Formula  System  Theory  Remark  Result
clean Ru(0001)  reaction Ru(chd)(CO)3 → C9H7O3Ru* + H* (by C-H scission; Ru(chd)(CO)3 = tricarbonyl(1,3-cyclohexadiene)ruthenium) at a full inhibitor layer of butanethiol (bound by BuSH → C4H9S* + ½ H2; 5.7 per nm²), less one molecule per cell,, in-plane cell area 1.57 nm²  optB88-vdW//r2SCAN+rVV10  not checked against measurements; a product has no bond to the surface, and might desorb  adsorbed-product state energy with respect to the isolated reactants 0.34 eV
amorphous InGaZnO4 of low density (5.24 g/cm³)  O atom (bonded to 1 In and 2 Ga at 1.86 to 2.17 Å), defect-free, quenched sample 6  r2SCAN with semicore states  such values missed their lab check; a learned potential made the glass  ¹⁷O NMR quadrupolar coupling parameter C_Q 4.67 MHz
C adatom on Rh(211) already carrying 19.7 O atoms/nm²  slab cell with a surface area of 1.07 nm²  RPBE//rev-vdW-DF2  the same calculation in rev-vdW-DF2 missed its lab check on clean surfaces; the surface itself rearranges; the layer rearranges into a higher form than its reference, and a lower one may exist; an adsorbed state may be short-lived; may include a further rebuilding of the surface  formation energy (reference species: CH4(g), H2(g)) 2.78 eV; adsorption energy difference from the bare surface (positive if weaker) 1.44 eV
diamond cubic silicon  Co(i)-B(Si) associate, lowest formation energy configuration for each q  DD-r2SCAN  -  lowest eigenvalue of the elastic dipole tensor in charge state 0 (positive for lattice expansion) -10.5 eV; middle principal value of the elastic dipole tensor P_ij at q = 0 (positive = expands the crystal) -7.2 eV; maximum eigenvalue of the elastic dipole tensor P_ij for q = 0 (positive = expansive) -7.2 eV